Computed values

When InGaAs (In fraction 0.9375)/InAlP (In fraction 0.75), strained to In0.75Al0.25As (001) is calculated with HSE06 + spin-orbit coupling, the CBM of the second layer relative to the first layer is 0.786 eV, the VBM of the first layer relative to the second layer is 0.435 eV, the calculated bandgap of the first layer is 0.333 eV and the calculated bandgap of the second layer is 1.55 eV.
We ran HSE06 + spin-orbit coupling on In0.1875Ga0.8125As0.5625P0.4375/In0.1875Ga0.8125As0.4375P0.5625, strained to GaAs (001) and found that its CBM of the second layer relative to the first layer is 0.0717 eV, its VBM of the first layer relative to the second layer is 0.0564 eV, its calculated bandgap of the first layer is 1.52 eV and its calculated bandgap of the second layer is 1.65 eV.
When CaSnO3/Ba0.5Pb0.5SnO3 on KTaO3(001) is calculated with a dielectric-dependent hybrid + spin-orbit coupling (remark: this method failed a lab check: barrier for electrons), the CBM of the second layer relative to the first layer is -0.741 eV.
When InGaSb (In fraction 0.5)/In0.25Al0.75As0.25Sb0.75, strained to In0.25Al0.75Sb (001) is calculated with HSE06 + spin-orbit coupling, the CBM of the second layer relative to the first layer is 0.558 eV, the VBM of the first layer relative to the second layer is 0.385 eV, the calculated bandgap of the first layer is 0.271 eV and the calculated bandgap of the second layer is 1.21 eV.
We ran a dielectric-dependent hybrid + spin-orbit coupling on silver niobate/sodium antimonate, strained to NaTa0.5Sb0.5O3 (001) (remark: this method failed a lab check: barrier for electrons) and found that its CBM of the second layer relative to the first layer is -0.248 eV.
We ran HSE06 + spin-orbit coupling on In0.75Ga0.25As/In0.4375Al0.5625As on AlAs0.25Sb0.75(001) and found that its CBM of the second layer relative to the first layer is 0.700 eV, its VBM of the first layer relative to the second layer is 0.190 eV, its calculated bandgap of the first layer is 0.319 eV and its calculated bandgap of the second layer is 1.21 eV.
When ZnCdSe (Zn fraction 0.625)/MgSSe (Se fraction 0.4375), strained to Zn0.75Cd0.25Se (001) is calculated with HSE06 + spin-orbit coupling, the CBM of the second layer relative to the first layer is 0.878 eV, the VBM of the first layer relative to the second layer is 1.17 eV, the calculated bandgap of the first layer is 1.84 eV and the calculated bandgap of the second layer is 3.89 eV.
We ran HSE06 + spin-orbit coupling on HgZnTe (Hg fraction 0.6875)/HgMgTe (Hg fraction 0.5625), strained to CdTe (001) and found that its CBM of the second layer relative to the first layer is 0.422 eV, its VBM of the first layer relative to the second layer is 0.369 eV, its calculated bandgap of the first layer is 0.176 eV and its calculated bandgap of the second layer is 0.968 eV.
We ran HSE06 + spin-orbit coupling on gallium arsenide/Zn0.375Mg0.625S0.5Se0.5, strained to GaAs (110) (remark: this method failed a lab check: barrier for electrons) and found that its CBM of the second layer relative to the first layer is 0.305 eV.
When ZnSTe (Te fraction 0.5)/AlAsP (P fraction 0.5), strained to GaAs0.71P0.29 (110) is calculated with HSE06 + spin-orbit coupling (remark: this method failed a lab check: barrier for electrons), the CBM of the second layer relative to the first layer is -0.409 eV.
We ran HSE06 + spin-orbit coupling on InGaN (In fraction 0.125)/AlGaN (Al fraction 0.1875), strained to GaN (0001) and found that its CBM of the second layer relative to the first layer is 0.551 eV, its calculated bandgap of the first layer is 2.75 eV and its calculated bandgap of the second layer is 3.57 eV.
We ran HSE06 + spin-orbit coupling on GaAsSb (Sb fraction 0.8125)/InAlAs (In fraction 0.125), strained to In0.375Al0.625As (001) and found that its CBM of the second layer relative to the first layer is -0.0822 eV, its VBM of the first layer relative to the second layer is 1.19 eV, its calculated bandgap of the first layer is 0.673 eV and its calculated bandgap of the second layer is 1.78 eV.
When GaAs0.8125P0.1875/In0.5Ga0.5P on GaAs(001) is calculated with HSE06 + spin-orbit coupling, the CBM of the second layer relative to the first layer is 0.0778 eV, the VBM of the first layer relative to the second layer is 0.403 eV, the calculated bandgap of the first layer is 1.46 eV and the calculated bandgap of the second layer is 1.94 eV.
We ran HSE06 + spin-orbit coupling on GaAsSb (Sb fraction 0.5)/InAlAs (In fraction 0.25), strained to In0.25Al0.75As (001) and found that its CBM of the second layer relative to the first layer is 0.192 eV, its VBM of the first layer relative to the second layer is 0.919 eV, its calculated bandgap of the first layer is 0.817 eV and its calculated bandgap of the second layer is 1.93 eV.
We ran a dielectric-dependent hybrid + spin-orbit coupling on Sr0.5Pb0.5Hf0.5Ti0.5O3/potassium tantalate, strained to Sr0.5Pb0.5Hf0.5Ti0.5O3 (001) (remark: this method failed a lab check: barrier for electrons) and found that its CBM of the second layer relative to the first layer is -0.675 eV.
We ran HSE06 + spin-orbit coupling on In0.5625Ga0.4375As0.875P0.125/InAlAs (In fraction 0.375), strained to InP (001) and found that its CBM of the second layer relative to the first layer is 0.654 eV, its VBM of the first layer relative to the second layer is 0.249 eV, its calculated bandgap of the first layer is 0.707 eV and its calculated bandgap of the second layer is 1.61 eV.
When GaAsSb (Sb fraction 0.4375)/InAlAs (In fraction 0.0625), strained to GaAs (001) is calculated with HSE06 + spin-orbit coupling, the CBM of the second layer relative to the first layer is -0.0597 eV, the VBM of the first layer relative to the second layer is 1.12 eV, the calculated bandgap of the first layer is 0.866 eV and the calculated bandgap of the second layer is 1.92 eV.
When Si0.03125Ge0.96875/GaAs on Ge(110) is calculated with HSE06 + spin-orbit coupling (remark: this method failed a lab check: barrier for electrons), the CBM of the second layer relative to the first layer is 0.0150 eV.
We ran a dielectric-dependent hybrid + spin-orbit coupling on lead titanate/calcium stannate, strained to SrTiO3 (001) (remark: this method failed a lab check: barrier for electrons) and found that its CBM of the second layer relative to the first layer is 0.916 eV.
When SiGe (Ge fraction 0.5)/germanium, strained to Si0.5Ge0.5 (001) is calculated with HSE06 + spin-orbit coupling, the CBM of the second layer relative to the first layer is 0.238 eV, the VBM of the first layer relative to the second layer is -0.525 eV, the calculated bandgap of the first layer is 0.968 eV and the calculated bandgap of the second layer is 0.681 eV.
We ran HSE06 + spin-orbit coupling on GeSn (Sn fraction 0.0625)/SiGe (Ge fraction 0.375), strained to Si0.375Ge0.625 (001) and found that its CBM of the second layer relative to the first layer is -0.324 eV, its VBM of the first layer relative to the second layer is 0.674 eV, its calculated bandgap of the first layer is 0.500 eV and its calculated bandgap of the second layer is 0.849 eV.
When In0.5Ga0.5As0.9375Sb0.0625/Al0.9375Ga0.0625As0.625Sb0.375, strained to InP (001) is calculated with HSE06 + spin-orbit coupling, the CBM of the second layer relative to the first layer is 0.823 eV, the VBM of the first layer relative to the second layer is 0.136 eV, the calculated bandgap of the first layer is 0.562 eV and the calculated bandgap of the second layer is 1.52 eV.
When In0.4375Ga0.5625As0.9375Sb0.0625/Al0.6875Ga0.3125As0.3125Sb0.6875, strained to InP (001) is calculated with HSE06 + spin-orbit coupling, the CBM of the second layer relative to the first layer is 0.968 eV, the VBM of the first layer relative to the second layer is -0.212 eV, the calculated bandgap of the first layer is 0.539 eV and the calculated bandgap of the second layer is 1.29 eV.
When AlGaN (Al fraction 0.1875)/aluminum nitride, strained to AlN (0001) is calculated with HSE06 + spin-orbit coupling, the CBM of the second layer relative to the first layer is 1.22 eV, the calculated bandgap of the first layer is 3.69 eV and the calculated bandgap of the second layer is 5.64 eV.
When indium arsenide/AlGaSb (Al fraction 0.6875), strained to AlAs0.25Sb0.75 (001) is calculated with HSE06 + spin-orbit coupling, the CBM of the second layer relative to the first layer is 1.30 eV, the VBM of the first layer relative to the second layer is -0.381 eV, the calculated bandgap of the first layer is 0.307 eV and the calculated bandgap of the second layer is 1.22 eV.
We ran HSE06 + spin-orbit coupling on GaAsSb (Sb fraction 0.4375)/aluminum arsenide, strained to AlAs0.75Sb0.25 (001) and found that its CBM of the second layer relative to the first layer is 0.0565 eV, its VBM of the first layer relative to the second layer is 0.940 eV, its calculated bandgap of the first layer is 0.796 eV and its calculated bandgap of the second layer is 1.79 eV.
We ran HSE06 + spin-orbit coupling on GaAsSb (Sb fraction 0.9375)/aluminum arsenide, strained to In0.475Al0.525As (110) and found that its CBM of the second layer relative to the first layer is 0.0770 eV, its VBM of the first layer relative to the second layer is 1.36 eV, its calculated bandgap of the first layer is 0.386 eV and its calculated bandgap of the second layer is 1.82 eV.
When CdTe/MgSe0.3125Te0.6875 on CdTe(110) is calculated with HSE06 + spin-orbit coupling, the CBM of the second layer relative to the first layer is 0.507 eV, the VBM of the first layer relative to the second layer is 0.526 eV, the calculated bandgap of the first layer is 1.27 eV and the calculated bandgap of the second layer is 2.30 eV.
We ran HSE06 + spin-orbit coupling on ZnCdSe (Zn fraction 0.125)/CdMgSe (Cd fraction 0.375), strained to Zn0.125Cd0.875Se (001) and found that its CBM of the second layer relative to the first layer is 0.663 eV, its VBM of the first layer relative to the second layer is 0.423 eV, its calculated bandgap of the first layer is 1.45 eV and its calculated bandgap of the second layer is 2.54 eV.
We ran HSE06 + spin-orbit coupling on germanium/GaAsP (P fraction 0.3125), strained to GaAs (110) (remark: this method failed a lab check: barrier for electrons) and found that its CBM of the second layer relative to the first layer is 0.121 eV.
We ran a dielectric-dependent hybrid + spin-orbit coupling on lead titanate/sodium antimonate, strained to LaGaO3 (001) (remark: this method failed a lab check: barrier for electrons) and found that its CBM of the second layer relative to the first layer is -0.968 eV.
We ran HSE06 + spin-orbit coupling on Zn0.4375Cd0.5625Se/Cd0.3125Mg0.6875S0.625Se0.375 on Zn0.625Cd0.375Se(001) and found that its CBM of the second layer relative to the first layer is 0.592 eV, its VBM of the first layer relative to the second layer is 0.846 eV, its calculated bandgap of the first layer is 1.67 eV and its calculated bandgap of the second layer is 3.11 eV.